r²SCAN predicts that Ti2Nb2Co in I4/mmm has an ε2^inter(0.5 eV) of 105, an ε2^inter(0.75 eV) of 68, an ε2^inter(1 eV) of 45, an ε2^inter(1.25 eV) of 44, an ε2^inter(1.5 eV) of 35 and an ε2^inter(2 eV) of 26.
r²SCAN gives BiCoLa₄ in C2/c an ε2^inter(0.5 eV) of 53, an ε2^inter(0.75 eV) of 40, an ε2^inter(1 eV) of 34, an ε2^inter(1.25 eV) of 27, an ε2^inter(1.5 eV) of 21 and an ε2^inter(2 eV) of 19.
r2SCAN+rVV10 gives La₂Pt₄Sr₃Zn₂ in P-3m1 an ε2^inter(0.5 eV) of 86, an ε2^inter(0.75 eV) of 42, an ε2^inter(1 eV) of 25, an ε2^inter(1.25 eV) of 19, an ε2^inter(1.5 eV) of 18 and an ε2^inter(2 eV) of 13.
r²SCAN gives Co₃InS₂Sn in R-3m an ε2^inter(3 eV) of 13 and an ε2^inter(5 eV) of 8.2.